Calculated properties

compound  functional  remark  result
a-Sr20.5Si18.4Y3.8O45.8N11.5  DFT (r2SCAN)  a learned potential made the glass  ΔEf -2.809 eV/atom
a-Nb-Hf-Ta-Ti-O (cation ratio Nb:Hf:Ta:Ti = 48:30:14:8)  r2SCAN with HSE06's shift  a learned potential made the glass  calculated band gap energy by the Tauc method 4.315 eV; RI at 633 nm 2.096